DFT results

[PBEsol] Ba4AsSe2Br [P2/m] (remark: without LO-TO splitting): highest phonon wavenumber at q = 0 (without LO–TO splitting) = 139 cm-1
[vdW-DF-C09] Zn₃Se₂Te [I-4m2, no. 119] (remark: without LO-TO splitting): highest phonon wavenumber at q = 0 (without LO–TO splitting) = 222 cm-1
[HSE06] Li₂CdSnBr₆ [R3, no. 146] (remark: without LO-TO splitting): highest phonon wavenumber at q = 0 (without LO–TO splitting) = 218 cm-1
[MACE-MPA-0 (machine-learned potential)] C15 NbCo2 [Fd-3m], +1% biaxial strain in the (001) plane (remark: without LO-TO splitting): highest phonon wavenumber at q = 0 (without LO–TO splitting) = 306 cm-1
[PET-OMAD-S (machine-learned potential)] CdRh₂In [Fm-3m, no. 225] (remark: without LO-TO splitting): highest phonon wavenumber at q = 0 (without LO–TO splitting) = 191 cm-1
[rVV10] PtGe₃S₄Se₂Te₂ [P1, no. 1] (remark: without LO-TO splitting): highest phonon wavenumber at q = 0 (without LO–TO splitting) = 296 cm-1
[HSE06] Cd₂Mg₂SSe₃ [P3m1, no. 156] (remark: without LO-TO splitting): highest phonon wavenumber at q = 0 (without LO–TO splitting) = 355 cm-1
[r2SCAN] Ge₃Se₄O₂ [P1, no. 1], +2.4% biaxial strain parallel to (010) (remark: without LO-TO splitting): highest phonon wavenumber at q = 0 (without LO–TO splitting) = 786 cm-1